interstitial O in a stack of amorphous HfO2 between TiN(001) electrodes with 5.2 more O per nm² (2.3 Å inside the electrode from interface 1, 8.6×10¹³ per cm²) was studied in LAK (remark: one site in one model; the defect moves or rebonds away from this site), where its Q_Bader(O) equals -1.43 e.